Crystal, Symmetry, Case, Functional, Remark, Result
uncovered (110) face of tantalum, -, "O atom (in CO; bonded to C, and to 3 Ta of the surface) of the adsorbed product of the step Ru(dmbd)(CO)3 → Ru(dmbd)(CO)2* + CO* (dmbd = 2,3-dimethylbutadiene), coverage 0.81 per nm²", PBEsol ΔSCF on r2SCAN+rVV10 geometries, not checked against measurements; the product may have lower forms, "O 1s core-level shift relative to O bonded to C in gas-phase Ru(dmbd)(CO)3, with the work function of the adsorbate-free surface added -1.83 eV"
a-Al2O3 with 7.2 OH groups per nm² after chemisorption of Ru(DMBD)(CO)3 as Ru(DMBD)(CO)2* with loss of CO, -, "reaction Ru(dmbd)(CO)2* + H2 → RuH(CO)2(dmbd·H)*, 1.11 nm² cell", r2SCAN+rVV10, not checked against measurements; one patch of a glass that a learned potential made; the slab has a lower form, E(adsorbed products) − E(separated reactants) -0.08 eV
the gas-phase reaction SiH3N(C(CH3)(NCH(CH3)2))(CH(CH3)2) → CH3CH(CH3)NC(CH3)NC(CH3)CH3 + SiH4, -, -, ωB97M(2)//PBE0-D3(BJ), the same calculation in ωB97M-V missed its lab check on main-group barriers, enthalpy of activation at 298 K for a single step 234.6 kJ mol⁻¹
gas-phase reaction TiCl4(OMe2) → TiCl4 + Me2O, -, -, a collision-limit estimate on PBE0-D3(BJ), not checked against measurements; at the collision or kT/h limit, "log10(k∞,max/s⁻¹) at 200 °C 13.0"
dissociation of adsorbed Ir(CH2CHCH2)(CO)3 into adsorbed Ir(CH2CCH2)(CO)3 and H on Ir(211), -, -, r2SCAN+rVV10//rev-vdW-DF2, the same calculation in rev-vdW-DF2 missed its lab check; it probably has a faster way to split, barrier height from the adsorbed reactant to the transition state 0.02 eV; transition-state energy relative to the gas-phase reactant -4.69 eV
"rearranged form of bare β-Ga2O3(010), after replacing 0.7 O per nm² by S", -, 1.37 nm² cell, r2SCAN+rVV10, -, "VBM of the upper half of the slab vs. vacuum -6.91 eV; lowest unoccupied state in the upper half of the slab, referenced to the vacuum level -4.70 eV"
tetragonal GeSi3, No. 115, "niobium at the silicon position, an ordered alloy, on the 2g site with 2 Si + 2 Ge neighbours at a mean 2.38 Å, with the pure elements as reservoirs", r2SCAN with HSE06 band edges, not checked against measurements, formation energy ΔE_f with the Fermi level at the center of the bandgap 2.95 eV; favoured charge state with the Fermi energy at the middle of the band gap 0.00 e
tin-doped In2O3 (Ia-3) with [Sn_In] = 1.9×10²¹ cm⁻³ (6.25% of that sublattice), -, "periodic array of neutral dopants, site beside 6 O, at the undoped r2SCAN lattice, site symmetry -3, no spin-orbit coupling", DFT (r2SCAN), "not checked against measurements; another form is close in energy, and other methods may prefer it", Fermi level position above the CBM 1.703 eV